First-principles data

According to r2SCAN with hybrid band edges, a film of Sc2O3 on 1L-MoSe2 (remark: a learned potential made the glass; this method failed its lab check) has an electron barrier of 2.256 eV and a hole barrier of 1.722 eV.

According to r2SCAN with hybrid band edges, amorphous GeSiO4 on 4H-SiC (remark: a learned potential made the glass; this method failed a lab check: barrier for electrons) has an electron barrier of 1.186 eV.

According to r2SCAN with HSE06 band edges, Cu/AlSb (110) (remark: this method failed a lab check: a barrier's change between two contacts on one III–V crystal; this method failed a lab check: a barrier's change between two nitrides or other such compounds on Si or Ge) has an electron barrier of 0.87 eV and a hole barrier of 0.70 eV. In experiments on Cu on AlSb, the Schottky barrier for holes is 0.44 eV (p-type).

According to r2SCAN+rVV10 with HSE06 band edges, SrMoO4 (001) covered by Rh (001) has an electron barrier of 1.35 eV.

According to r2SCAN+rVV10 with HSE06 band edges, NaMgF3 (010) (Pnma) contacted by ZrSi2 (010) (Cmcm) (remark: this method failed a lab check: a barrier's change between two metals on one substrate) has an electron barrier of 1.49 eV and a hole barrier of 8.12 eV.

According to r2SCAN+rVV10 with HSE06 band edges, Mg4Ta2O9 (0001) (P-3c1) contacted by TiTe2 (0001) (P-3m1) (remark: this method failed a lab check: a barrier's change between two metals on one substrate) has an electron barrier of 4.56 eV and a hole barrier of 1.33 eV.

At the r2SCAN+rVV10 with HSE06 band edges level, monolayer ZrNCl on Bi(01-12) (remark: this method failed a lab check: a barrier's change between two contacts, against spectra) shows an electron barrier of 0.198 eV and a hole barrier of 2.683 eV.

At the r2SCAN with HSE06 band edges level, Ti2Ga3/CdSe (10-10) (remark: this method failed its lab check) shows an electron barrier of -0.18 eV and a hole barrier of 1.60 eV.

At the r2SCAN with HSE06 band edges level, ScPd2Ga/diamond (001) (remark: this method failed its lab check) shows an electron barrier of 4.19 eV and a hole barrier of 1.11 eV.

According to r2SCAN+rVV10 with HSE06 band edges, GaN (110) (F-43m) contacted by ZrRu (110) (Pm-3m) (remark: this method failed a lab check: a barrier's change between two metals on one substrate) has an electron barrier of 0.08 eV and a hole barrier of 2.93 eV.

At the r2SCAN with HSE06 band edges level, NbIr/AlN (10-10) (remark: this method failed its lab check) shows an electron barrier of 2.96 eV and a hole barrier of 2.65 eV.

At the r2SCAN with HSE06 band edges level, LaB6/3C-SiC (001) (remark: this method failed its lab check) shows an electron barrier of 0.44 eV and a hole barrier of 1.78 eV.